DFT results

cubic VMn in Pm-3m, cubic by DFT (PBEsol) => DOS within ~0.4 eV of EF 0.515 states/eV per atom
trigonal CdMn₂Te₃ in P3m1, trigonal by DFT (PBEsol) => DOS within ~0.4 eV of EF 0.309 states/eV per atom, highest spin magnetic moment among all atomic sites 4.164 Bohr magnetons
kagome iron germanide, no spin by DFT (PBEsol) (remark: doubtful) => DOS within ~0.4 eV of EF 1.519 states/eV per atom
monoclinic Ti₇NiSi₈ in Pm, monoclinic, +2.4% biaxial strain in the (001) plane, other dimensions held by r2SCAN meta-GGA => DOS within ~0.4 eV of EF 0.592 states/eV per atom, strain energy 16.39 meV atom⁻¹, average in-plane stress (tensile positive) 7.337 GPa
rhombohedral Mn₃PtN in R-3m, rhombohedral by DFT-LDA => DOS within ~0.4 eV of EF 1.303 states/eV per atom, highest spin magnetic moment among all atomic sites 1.420 Bohr magnetons
TaW2MoS8 in Pmm2, -1% uniaxial strain along [100] by DFT-LDA => DOS within ~0.4 eV of EF 0.272 states/eV per atom, strain energy 1.232 meV atom⁻¹, applied uniaxial stress (σ > 0 for tension) -2.412 GPa
hexagonal AuCo₂Sn in P-6m2, hexagonal, spins ferromagnetic by DFT (PBEsol) => DOS within ~0.4 eV of EF 1.124 states/eV per atom, spin polarisation near the Fermi level -57.86 %, highest spin magnetic moment among all atomic sites 1.215 Bohr magnetons
trigonal B₂AlSb₃ in P3m1, trigonal by DFT-LDA (remark: doubtful) => DOS within ~0.4 eV of EF 0.119 states/eV per atom
tetragonal Mn₂AsCl in P4mm, tetragonal by DFT-LDA => DOS within ~0.4 eV of EF 0.274 states/eV per atom, highest spin magnetic moment among all atomic sites 3.920 Bohr magnetons
Mo3ReS8 in P-6m2, -3.6% biaxial strain in the (0001) plane, other dimensions held by GFN1-xTB (tight binding) (remark: doubtful: it relaxed to a cell whose proportions differ from the given one's by over 8%) => DOS within ~0.4 eV of EF 0.246 states/eV per atom, strain energy 29.74 meV atom⁻¹, average in-plane stress (tensile positive) -7.753 GPa
trigonal ordered PbGe₂.₅Si₂.₅ in P3m1, trigonal, -0.8% biaxial strain in the (0001) plane by DFT (PBE) => DOS within ~0.4 eV of EF 0.115 states/eV per atom
L10 MnGa, spins alternating (100) planes by DFT (PBEsol) => DOS within ~0.4 eV of EF 0.953 states/eV per atom, highest spin magnetic moment among all atomic sites 2.443 Bohr magnetons, energy relative to the FM-initialized state 213.2 meV per Mn atom
monoclinic ordered Mo₀.₃₇₅W₀.₆₂₅N in C2/m, monoclinic by DFT (PBE) => DOS within ~0.4 eV of EF 0.430 states/eV per atom
hexagonal Nb₃Ti₂Si₃ in P6₃/mcm, hexagonal by DFT-LDA => DOS within ~0.4 eV of EF 0.895 states/eV per atom
monoclinic Nb₂TiVSe₈ in C2/m, monoclinic by AM05 => DOS within ~0.4 eV of EF 0.622 states/eV per atom, spin polarisation near the Fermi level 22.69 %, highest spin magnetic moment among all atomic sites 1.195 Bohr magnetons
tetragonal MnFePtPd in P4mm, tetragonal, on the lattice of MnFePtNi by DFT (PBE) => DOS within ~0.4 eV of EF 0.876 states/eV per atom, highest spin magnetic moment among all atomic sites 3.572 Bohr magnetons
monoclinic WMo₂N₃ in C2/m, monoclinic by r2SCAN meta-GGA => DOS within ~0.4 eV of EF 0.434 states/eV per atom
tetragonal In₅Bi₃ in I4/mcm, tetragonal, -2% uniaxial strain along [110] by optB88-vdW => DOS within ~0.4 eV of EF 0.475 states/eV per atom
monoclinic Ti₂SnMoS₈ in C2/m, monoclinic, +3.6% shear strain between [010] and [100] by PBE+SOC => DOS within ~0.4 eV of EF 0.406 states/eV per atom
ZrV3O8 in C2/m, -3% uniaxial strain along [010] by DFT (PBE) => DOS within ~0.4 eV of EF 0.494 states/eV per atom, spin polarisation near the Fermi level 87.35 %, highest spin magnetic moment among all atomic sites 0.883 Bohr magnetons, strain energy 7.448 meV atom⁻¹, applied uniaxial stress (σ > 0 for tension) -8.339 GPa
tetragonal Pb₂RuNbO₆ in P4/mbm, tetragonal by r2SCAN meta-GGA => DOS within ~0.4 eV of EF 0.254 states/eV per atom, spin polarisation near the Fermi level -76.11 %, highest spin magnetic moment among all atomic sites 0.847 Bohr magnetons
trigonal TaWS₄ in P-3m1, trigonal by DFT (PBEsol) => DOS within ~0.4 eV of EF 0.316 states/eV per atom
cubic silicon diselenide in Pa-3, cubic by DFT (PBE) => DOS within ~0.4 eV of EF 0.406 states/eV per atom
orthorhombic W₂MoReS₈ in Imm2, orthorhombic, -3.6% uniaxial strain along [100], other dimensions held by optB88-vdW => DOS within ~0.4 eV of EF 0.212 states/eV per atom, strain energy 14.28 meV atom⁻¹, applied uniaxial stress (σ > 0 for tension) -7.625 GPa